Relaxed structures from a DFT study of Mo on Si's site at the C core of the Frank partial of vacancy type in SiC (P63mc)

They can include metastable forms and reference structures, such as a clean host or a free molecule. Learned potentials proposed many of the starting structures, and made any amorphous part.

The defect in the dipole's cell (C360MoSi359, charge -2, net moment 2 μB), relaxed in r2SCAN:
720
Lattice="15.9459 -19.0004 0.0069 16.0182 19.0004 0.1043 0 0 12.3107" pbc="T T T"
Si 19.474 -8.43 0.045
C 14.193 -6.487 0.044
C 21.253 -8.993 0.05
Si 24.8 -8.03 0.066
C 19.479 -6.545 0.06
Si 15.98 -5.926 0.057
Si 21.236 -5.858 0.065
C 16.024 -4.058 0.083
C 21.249 -3.998 0.077
C 10.701 -3.719 0.059
Si 17.791 -3.433 0.083
Si 12.537 -3.329 0.086
C 17.861 -1.563 0.104
Si 16.124 -0.931 0.121
Si 21.348 -0.899 0.095
C 16.104 0.933 0.137
C 21.237 0.919 0.127
Si 19.524 1.542 0.12
C 9.014 2.958 0.099
C 14.288 3.414 0.13
C 19.488 3.418 0.107
Si 10.734 3.764 0.125
Si 21.258 3.963 0.099
Si 16.031 4.056 0.117
C 10.702 5.627 0.099
Si 7.126 5.757 0.061
C 21.28 5.837 0.09
C 16.011 5.932 0.1
Si 12.463 6.387 0.101
Si 17.775 6.565 0.094
C 7.13 7.663 0.062
C 12.473 8.264 0.087
Si 10.664 8.693 0.081
Si 15.995 9.078 0.083
C 10.665 10.572 0.068
C 12.656 -1.502 0.158
Si 10.941 -0.821 0.182
C 11.032 0.959 0.202
Si 14.373 1.553 0.162
Mo 8.954 0.888 0.503
Si 6.341 0.258 1.345
C 7.987 -3.339 1.434
Si 4.458 -2.318 1.439
C 4.496 -0.359 1.376
C 16.791 -16.754 1.495
C 18.625 -14.201 1.532
C 13.242 -14.036 1.522
Si 15.035 -13.489 1.529
C 15.048 -11.569 1.55
C 9.735 -11.103 1.53
Si 13.289 -10.824 1.544
C 7.945 -8.397 1.511
Si 11.514 -8.152 1.544
C 6.16 -5.689 1.488
Si 7.966 -5.245 1.476
C 2.631 -2.906 1.465
Si 0.791 0.322 1.458
C 6.346 2.295 1.509
Si 2.668 2.876 1.489
Si 20.412 -13.517 1.555
C 20.406 -11.587 1.576
Si 18.611 -10.995 1.565
C 18.599 -9.095 1.579
C 13.268 -8.93 1.557
C 23.926 -8.741 1.603
Si 16.831 -8.455 1.574
Si 22.119 -8.299 1.594
C 16.842 -6.566 1.593
C 22.117 -6.434 1.603
C 11.517 -6.268 1.558
Si 18.61 -5.932 1.6
Si 13.336 -5.83 1.584
Si 23.865 -5.7 1.605
C 18.642 -4.063 1.618
C 13.388 -3.979 1.62
C 23.841 -3.886 1.608
Si 15.175 -3.413 1.625
Si 20.395 -3.397 1.618
Si 9.805 -3.02 1.596
Si 25.486 -2.95 1.607
C 29.113 -2.932 1.6
C 20.481 -1.544 1.633
Si 24.216 -1.066 1.603
Si 18.726 -0.932 1.642
C 30.905 -0.306 1.586
C 25.293 0.465 1.576
Si 27.189 0.526 1.592
C 27.379 2.522 1.608
Si 29.189 3.023 1.61
Si 8.055 3.337 1.616
C 22.099 3.347 1.638
Si 23.886 3.779 1.614
Si 18.645 4.047 1.645
C 8.032 5.244 1.619
C 23.938 5.639 1.618
C 13.373 5.847 1.643
C 18.642 5.927 1.634
Si 25.758 5.993 1.625
Si 9.786 6.111 1.631
Si 15.128 6.537 1.638
Si 20.423 6.491 1.628
C 9.801 7.993 1.622
Si 7.985 8.383 1.605
C 15.125 8.425 1.625
C 20.419 8.38 1.619
Si 23.995 8.709 1.621
Si 13.332 8.949 1.624
Si 18.659 9.067 1.619
C 13.32 10.847 1.611
C 18.642 10.968 1.607
Si 11.511 11.311 1.606
Si 22.201 11.399 1.608
Si 16.859 11.63 1.608
C 11.495 13.224 1.601
C 16.842 13.553 1.597
Si 13.216 14.096 1.599
Si 18.637 14.166 1.59
Si 14.972 16.756 1.586
C 15.257 -1.55 1.658
Si 13.528 -0.908 1.687
C 13.536 0.932 1.71
C 18.668 0.928 1.659
Si 11.788 1.518 1.741
Si 22.193 1.478 1.672
Si 16.944 1.561 1.669
C 11.673 3.335 1.679
C 16.89 3.44 1.656
Si 13.406 3.993 1.667
C 9.869 -1.167 1.769
C 8.632 -0.195 2.257
C 7.203 -0.65 2.721
Si 7.138 -2.572 2.943
C 14.051 -16.692 3.04
Si 15.875 -16.1 3.04
C 8.83 -5.961 3.031
Si 5.298 -4.976 3.021
C 5.317 -3.043 2.99
C 1.721 -0.329 2.986
Si 3.558 0.303 2.951
C 3.589 2.235 3.022
C 15.921 -14.173 3.064
Si 17.717 -13.556 3.074
Si 12.386 -13.3 3.064
C 17.722 -11.636 3.098
C 12.39 -11.383 3.08
Si 15.945 -10.969 3.093
Si 21.267 -10.879 3.123
Si 10.639 -10.577 3.071
C 15.937 -9.073 3.108
C 21.253 -8.993 3.128
C 10.602 -8.682 3.077
Si 14.179 -8.365 3.101
Si 19.474 -8.43 3.123
Si 24.8 -8.03 3.144
Si 8.847 -7.862 3.05
C 14.194 -6.486 3.12
C 19.48 -6.545 3.137
C 24.8 -6.163 3.144
Si 15.981 -5.926 3.133
Si 21.236 -5.858 3.142
Si 10.656 -5.575 3.094
Si 26.519 -5.248 3.146
C 10.698 -3.705 3.135
Si 22.99 -3.304 3.147
C 26.49 -3.324 3.145
Si 28.159 -2.321 3.139
C 23.148 -1.419 3.147
C 28.083 -0.271 3.132
Si 29.962 0.352 3.129
Si 24.454 1.259 3.106
Si 5.401 2.917 3.052
C 24.713 3.098 3.147
C 5.388 4.877 3.09
Si 7.121 5.759 3.145
C 7.129 7.663 3.144
C 10.665 10.571 3.146
C 21.302 10.835 3.149
C 15.975 10.98 3.149
Si 14.175 11.557 3.148
Si 19.535 11.571 3.146
C 14.148 13.496 3.139
C 19.518 13.489 3.133
Si 15.927 14.186 3.135
C 15.906 16.115 3.124
Si 17.725 16.746 3.109
C 16.025 -4.057 3.158
C 21.25 -3.998 3.154
Si 17.791 -3.433 3.16
Si 12.539 -3.331 3.161
C 17.86 -1.563 3.18
C 12.659 -1.504 3.227
Si 16.122 -0.931 3.194
Si 21.348 -0.899 3.172
C 16.101 0.933 3.21
C 21.237 0.919 3.203
Si 19.525 1.542 3.196
Si 14.37 1.553 3.235
C 8.983 2.87 3.189
Si 26.544 3.315 3.151
C 14.288 3.414 3.208
C 19.488 3.418 3.184
Si 10.734 3.754 3.208
Si 21.258 3.963 3.176
Si 16.031 4.055 3.194
C 26.611 5.248 3.162
C 10.69 5.613 3.18
C 21.28 5.837 3.167
C 16.01 5.931 3.178
Si 23.08 6.311 3.159
Si 12.461 6.381 3.179
Si 17.775 6.564 3.171
C 23.079 8.194 3.159
C 12.47 8.259 3.165
C 17.769 8.459 3.16
Si 10.663 8.692 3.159
Si 21.323 8.94 3.157
Si 15.994 9.076 3.161
Si 10.945 -0.857 3.275
C 11.017 0.927 3.327
Si 9.206 1.029 3.517
Si 6.317 0.195 4.35
C 7.988 -3.339 4.507
C 2.62 -2.913 4.546
Si 4.441 -2.327 4.52
C 4.474 -0.374 4.457
Si 0.787 0.321 4.539
C 16.788 -16.755 4.573
C 18.623 -14.201 4.61
C 13.242 -14.036 4.6
Si 15.035 -13.489 4.607
Si 20.408 -13.514 4.634
C 15.048 -11.569 4.627
C 9.735 -11.103 4.607
Si 18.61 -10.994 4.643
Si 13.289 -10.824 4.622
C 13.268 -8.929 4.634
C 7.945 -8.397 4.589
Si 11.514 -8.151 4.62
C 11.517 -6.266 4.632
C 6.16 -5.69 4.566
Si 7.966 -5.243 4.556
C 6.344 2.277 4.571
Si 2.664 2.876 4.569
C 20.404 -11.585 4.655
C 18.599 -9.095 4.656
C 23.926 -8.741 4.681
Si 16.831 -8.454 4.652
Si 22.119 -8.299 4.672
C 16.843 -6.566 4.669
C 22.117 -6.435 4.68
Si 18.61 -5.932 4.677
Si 13.337 -5.83 4.66
Si 23.865 -5.699 4.683
C 18.642 -4.063 4.695
C 13.391 -3.98 4.694
C 23.841 -3.886 4.686
Si 15.178 -3.415 4.701
Si 20.396 -3.397 4.695
Si 9.807 -3.014 4.68
Si 25.486 -2.95 4.685
C 29.113 -2.932 4.678
C 15.262 -1.551 4.733
C 20.481 -1.544 4.71
Si 24.215 -1.066 4.68
Si 18.727 -0.932 4.718
C 30.903 -0.307 4.664
C 25.293 0.465 4.654
Si 27.189 0.526 4.67
C 18.669 0.928 4.734
Si 22.193 1.478 4.749
Si 16.945 1.561 4.743
C 27.378 2.522 4.686
Si 29.189 3.023 4.688
Si 8.033 3.311 4.708
C 22.099 3.347 4.715
C 16.89 3.439 4.732
Si 23.886 3.779 4.691
Si 13.409 3.993 4.744
Si 18.645 4.047 4.723
C 8.031 5.222 4.693
C 23.938 5.638 4.696
C 13.372 5.845 4.721
C 18.642 5.927 4.711
Si 25.758 5.992 4.702
Si 9.78 6.105 4.712
Si 15.128 6.537 4.715
Si 20.423 6.49 4.706
C 9.799 7.988 4.7
Si 7.985 8.383 4.683
C 15.124 8.424 4.703
C 20.419 8.38 4.698
Si 23.995 8.709 4.699
Si 13.331 8.947 4.702
Si 18.658 9.066 4.698
C 13.32 10.846 4.689
C 18.641 10.967 4.688
Si 11.511 11.311 4.684
Si 22.201 11.399 4.687
Si 16.858 11.628 4.687
C 11.495 13.223 4.679
C 16.838 13.55 4.676
Si 13.216 14.096 4.677
Si 18.633 14.162 4.669
Si 14.971 16.755 4.664
Si 13.535 -0.912 4.761
C 13.551 0.929 4.787
Si 11.817 1.511 4.841
C 11.674 3.326 4.757
C 9.931 -1.178 4.86
C 8.751 -0.079 5.16
C 7.273 -0.569 5.724
Si 7.174 -2.523 6
Si 3.557 0.298 6.027
C 14.05 -16.692 6.119
Si 15.875 -16.101 6.119
C 15.92 -14.173 6.142
Si 12.386 -13.3 6.142
Si 10.639 -10.577 6.148
Si 8.848 -7.862 6.128
C 8.832 -5.961 6.107
Si 5.31 -4.961 6.098
C 5.341 -3.015 6.065
C 1.719 -0.329 6.066
C 3.588 2.233 6.098
Si 5.404 2.906 6.119
Si 17.716 -13.556 6.152
C 17.721 -11.637 6.176
C 12.39 -11.383 6.157
Si 15.945 -10.969 6.17
Si 21.267 -10.88 6.201
C 15.937 -9.073 6.185
C 21.253 -8.994 6.206
C 10.602 -8.682 6.153
Si 14.179 -8.366 6.178
Si 19.474 -8.43 6.2
Si 24.8 -8.029 6.222
C 14.195 -6.488 6.196
C 19.479 -6.545 6.215
C 24.801 -6.163 6.222
Si 15.981 -5.927 6.21
Si 21.236 -5.858 6.22
Si 10.66 -5.577 6.171
Si 26.519 -5.248 6.224
C 16.027 -4.058 6.234
C 21.249 -3.998 6.231
C 10.705 -3.712 6.21
Si 17.793 -3.433 6.236
Si 12.546 -3.335 6.238
Si 22.989 -3.304 6.225
C 26.49 -3.324 6.223
Si 28.159 -2.321 6.217
C 23.147 -1.419 6.225
Si 21.347 -0.899 6.25
C 28.083 -0.271 6.21
Si 29.963 0.352 6.209
Si 24.454 1.259 6.184
C 24.713 3.098 6.225
Si 26.544 3.315 6.229
C 5.387 4.872 6.164
C 26.611 5.248 6.24
Si 7.121 5.752 6.22
C 21.28 5.837 6.245
Si 23.08 6.311 6.236
Si 17.776 6.564 6.249
C 7.13 7.658 6.218
C 23.079 8.194 6.237
C 12.47 8.259 6.243
C 17.769 8.459 6.239
Si 10.662 8.691 6.236
Si 21.324 8.94 6.235
Si 15.994 9.076 6.239
C 10.665 10.57 6.223
C 21.304 10.836 6.227
C 15.975 10.98 6.228
Si 14.175 11.557 6.226
Si 19.539 11.576 6.224
C 14.147 13.496 6.218
C 19.526 13.498 6.21
Si 15.926 14.186 6.214
C 15.904 16.114 6.203
Si 17.723 16.745 6.189
C 17.864 -1.564 6.256
C 12.683 -1.51 6.308
Si 16.129 -0.932 6.27
C 16.11 0.931 6.287
C 21.237 0.918 6.281
Si 19.524 1.542 6.273
Si 14.383 1.552 6.313
C 8.987 2.867 6.27
C 14.29 3.413 6.284
C 19.489 3.418 6.261
Si 10.734 3.752 6.288
Si 21.258 3.963 6.254
Si 16.033 4.055 6.271
C 10.69 5.611 6.257
C 16.011 5.931 6.255
Si 12.461 6.381 6.257
Si 10.975 -0.865 6.358
C 11.042 0.924 6.411
Si 9.226 1.027 6.558
Si 6.356 0.227 7.397
C 4.496 -0.362 7.526
C 6.165 -5.683 7.642
Si 7.971 -5.235 7.629
C 7.999 -3.326 7.575
C 2.63 -2.906 7.622
Si 4.456 -2.312 7.594
Si 0.791 0.321 7.618
C 6.353 2.285 7.646
Si 2.667 2.875 7.646
C 16.79 -16.754 7.652
C 18.623 -14.201 7.688
C 13.242 -14.036 7.678
Si 15.035 -13.489 7.685
Si 20.41 -13.517 7.71
C 15.048 -11.569 7.705
C 20.404 -11.587 7.732
C 9.735 -11.103 7.685
Si 18.61 -10.994 7.72
Si 13.29 -10.824 7.7
C 18.599 -9.095 7.734
C 13.269 -8.93 7.712
Si 16.83 -8.454 7.73
C 7.946 -8.396 7.666
Si 22.119 -8.298 7.749
Si 11.516 -8.154 7.697
C 16.842 -6.566 7.748
C 11.521 -6.273 7.707
Si 13.34 -5.834 7.737
C 30.905 -0.307 7.744
C 25.292 0.465 7.731
Si 27.189 0.526 7.748
Si 18.638 14.168 7.746
Si 14.972 16.756 7.743
C 23.926 -8.741 7.757
C 22.116 -6.434 7.758
Si 18.609 -5.932 7.756
Si 23.865 -5.699 7.76
C 18.641 -4.063 7.773
C 13.397 -3.985 7.77
C 23.841 -3.886 7.763
Si 15.183 -3.416 7.778
Si 20.395 -3.398 7.773
Si 9.819 -3.016 7.753
Si 25.485 -2.95 7.763
C 29.113 -2.932 7.756
C 15.276 -1.554 7.81
C 20.481 -1.544 7.788
Si 24.215 -1.066 7.758
Si 13.556 -0.913 7.838
Si 18.727 -0.932 7.797
C 18.671 0.927 7.813
Si 22.192 1.478 7.827
Si 16.949 1.56 7.823
C 27.378 2.522 7.764
Si 29.189 3.023 7.766
Si 8.04 3.314 7.785
C 11.68 3.328 7.834
C 22.098 3.347 7.793
C 16.892 3.439 7.81
Si 23.886 3.779 7.769
Si 13.413 3.995 7.822
Si 18.646 4.047 7.8
C 8.032 5.224 7.769
C 23.938 5.638 7.773
C 13.374 5.847 7.798
C 18.642 5.927 7.789
Si 25.758 5.993 7.78
Si 9.78 6.107 7.789
Si 15.13 6.538 7.793
Si 20.423 6.491 7.783
C 9.799 7.99 7.776
Si 7.984 8.384 7.758
C 15.124 8.425 7.78
C 20.419 8.381 7.775
Si 23.996 8.709 7.776
Si 13.331 8.947 7.779
Si 18.659 9.068 7.775
C 13.32 10.846 7.767
C 18.643 10.97 7.765
Si 11.511 11.311 7.762
Si 22.203 11.403 7.764
Si 16.86 11.63 7.764
C 11.495 13.224 7.756
C 16.842 13.553 7.753
Si 13.216 14.096 7.755
C 9.949 -1.18 7.926
C 13.568 0.929 7.864
Si 11.837 1.514 7.917
C 8.767 -0.068 8.192
C 7.287 -0.559 8.776
C 5.351 -3.008 9.141
Si 7.185 -2.516 9.069
C 1.733 -0.326 9.145
Si 3.58 0.303 9.103
C 14.051 -16.692 9.196
Si 15.876 -16.1 9.196
C 15.921 -14.173 9.22
Si 17.717 -13.556 9.23
Si 12.386 -13.3 9.22
C 12.391 -11.383 9.235
Si 15.946 -10.969 9.248
Si 10.639 -10.577 9.226
C 10.603 -8.682 9.231
Si 8.848 -7.861 9.204
C 8.834 -5.96 9.182
Si 10.664 -5.586 9.243
Si 5.314 -4.956 9.175
C 3.596 2.236 9.176
Si 5.412 2.909 9.196
C 5.389 4.873 9.241
C 17.722 -11.637 9.254
Si 21.266 -10.878 9.277
C 15.937 -9.073 9.263
C 21.252 -8.993 9.283
Si 14.179 -8.366 9.257
Si 19.474 -8.43 9.278
Si 24.8 -8.03 9.299
C 14.194 -6.487 9.276
C 19.479 -6.545 9.293
C 24.8 -6.163 9.299
Si 15.981 -5.927 9.29
Si 21.236 -5.858 9.298
Si 26.519 -5.248 9.301
C 16.025 -4.058 9.315
C 21.249 -3.998 9.309
C 10.716 -3.727 9.277
Si 17.792 -3.433 9.316
Si 12.554 -3.341 9.313
Si 22.989 -3.304 9.303
C 26.49 -3.324 9.301
Si 28.159 -2.321 9.295
C 17.864 -1.564 9.337
C 23.147 -1.419 9.303
Si 21.347 -0.899 9.328
C 28.084 -0.27 9.288
Si 29.963 0.353 9.286
Si 24.454 1.259 9.262
C 8.994 2.872 9.346
C 24.713 3.098 9.303
Si 26.544 3.316 9.306
C 19.488 3.417 9.34
Si 21.258 3.963 9.332
Si 16.035 4.056 9.349
C 26.611 5.249 9.318
C 10.691 5.617 9.332
Si 7.12 5.76 9.294
C 21.28 5.837 9.323
C 16.012 5.932 9.333
Si 23.08 6.312 9.314
Si 12.462 6.383 9.335
Si 17.777 6.565 9.327
C 7.128 7.665 9.292
C 23.079 8.194 9.314
C 12.47 8.261 9.32
C 17.77 8.461 9.316
Si 10.663 8.692 9.314
Si 21.324 8.942 9.313
Si 15.995 9.078 9.316
C 10.665 10.572 9.301
C 21.305 10.838 9.304
C 15.976 10.982 9.305
Si 14.176 11.558 9.303
Si 19.54 11.579 9.301
C 14.149 13.497 9.295
C 19.531 13.502 9.287
Si 15.929 14.189 9.291
C 15.909 16.117 9.281
Si 17.731 16.749 9.266
C 12.704 -1.516 9.378
Si 11.008 -0.871 9.413
Si 16.128 -0.932 9.353
C 16.114 0.931 9.367
C 21.237 0.918 9.359
Si 19.524 1.542 9.353
Si 14.388 1.553 9.393
C 14.294 3.414 9.362
Si 10.741 3.76 9.364
C 11.064 0.919 9.473
Si 9.26 1.036 9.599
Si 6.385 0.248 10.485
C 4.522 -0.359 10.613
C 16.792 -16.754 10.728
C 7.946 -8.396 10.743
C 6.166 -5.682 10.719
Si 7.972 -5.238 10.705
C 8.008 -3.33 10.651
C 2.637 -2.903 10.7
Si 4.467 -2.309 10.672
Si 0.794 0.322 10.693
C 6.365 2.288 10.727
Si 2.669 2.877 10.722
C 18.625 -14.201 10.765
C 13.242 -14.036 10.756
Si 15.035 -13.489 10.762
Si 20.413 -13.517 10.788
C 15.048 -11.569 10.783
C 20.406 -11.587 10.809
C 9.735 -11.102 10.763
Si 18.611 -10.995 10.798
Si 13.289 -10.824 10.777
C 18.599 -9.095 10.812
C 13.268 -8.93 10.79
C 23.925 -8.74 10.835
Si 16.831 -8.455 10.808
Si 22.119 -8.298 10.827
Si 11.515 -8.153 10.776
C 16.842 -6.566 10.826
C 22.116 -6.434 10.836
C 11.518 -6.27 10.789
Si 18.609 -5.932 10.834
Si 13.337 -5.831 10.818
Si 23.865 -5.699 10.838
C 23.841 -3.886 10.841
Si 9.837 -3.048 10.815
Si 25.485 -2.95 10.84
C 29.114 -2.931 10.833
Si 24.215 -1.066 10.836
C 30.907 -0.306 10.82
C 25.292 0.465 10.809
Si 27.189 0.526 10.826
C 27.378 2.522 10.842
Si 29.189 3.023 10.843
Si 23.886 3.779 10.847
C 8.031 5.243 10.836
Si 7.985 8.384 10.835
C 13.32 10.848 10.844
C 18.644 10.972 10.842
Si 11.511 11.311 10.839
Si 22.204 11.403 10.841
Si 16.86 11.632 10.842
C 11.496 13.224 10.834
C 16.845 13.555 10.831
Si 13.216 14.097 10.833
Si 18.642 14.171 10.823
Si 14.973 16.757 10.819
C 18.641 -4.063 10.852
C 13.391 -3.981 10.855
Si 15.178 -3.414 10.86
Si 20.395 -3.397 10.851
C 15.265 -1.552 10.895
C 20.481 -1.544 10.867
Si 13.539 -0.908 10.925
Si 18.726 -0.932 10.877
C 13.565 0.932 10.938
C 18.669 0.928 10.893
Si 22.192 1.478 10.905
Si 16.946 1.561 10.904
Si 8.058 3.332 10.868
C 11.685 3.342 10.904
C 22.098 3.347 10.871
C 16.89 3.439 10.889
Si 13.414 3.999 10.897
Si 18.645 4.047 10.879
C 23.938 5.639 10.851
C 13.376 5.851 10.875
C 18.642 5.927 10.867
Si 25.758 5.993 10.858
Si 9.783 6.112 10.867
Si 15.131 6.539 10.87
Si 20.423 6.491 10.861
C 9.8 7.994 10.853
C 15.126 8.427 10.857
C 20.419 8.381 10.852
Si 23.996 8.709 10.854
Si 13.333 8.949 10.857
Si 18.66 9.069 10.853
C 9.991 -1.228 10.954
Si 11.832 1.528 10.989
C 8.835 -0.192 11.128
C 7.412 -0.573 11.826
C 5.361 -3.001 12.218
Si 7.207 -2.533 12.16
C 1.731 -0.326 12.219
Si 3.575 0.306 12.177
C 14.051 -16.692 12.273
Si 15.876 -16.1 12.273
C 15.921 -14.173 12.297
Si 17.717 -13.556 12.307
Si 12.386 -13.3 12.297
C 17.722 -11.637 12.331
C 12.39 -11.383 12.313
Si 15.946 -10.969 12.326
Si 10.639 -10.577 12.304
C 15.937 -9.073 12.341
C 10.602 -8.682 12.31
Si 14.179 -8.365 12.335
Si 8.847 -7.862 12.282
C 8.83 -5.961 12.262
Si 10.659 -5.583 12.329
Si 5.317 -4.956 12.253
Si 24.454 1.259 12.339
C 3.596 2.236 12.252
Si 5.412 2.908 12.273
C 5.393 4.871 12.32
Si 17.73 16.749 12.341
Si 21.268 -10.879 12.356
C 24.8 -6.163 12.377
Si 26.519 -5.248 12.379
Si 22.989 -3.304 12.381
C 26.49 -3.324 12.378
Si 28.159 -2.321 12.372
C 23.148 -1.419 12.38
C 28.084 -0.27 12.365
Si 29.963 0.353 12.362
C 24.713 3.098 12.38
Si 26.544 3.316 12.384
C 26.611 5.249 12.396
Si 23.08 6.312 12.392
C 23.079 8.194 12.392
C 17.77 8.46 12.393
Si 21.324 8.941 12.39
C 21.305 10.836 12.381
C 15.976 10.982 12.382
Si 14.175 11.558 12.381
Si 19.541 11.578 12.379
C 14.149 13.497 12.372
C 19.532 13.504 12.365
Si 15.929 14.189 12.368
C 15.909 16.117 12.357
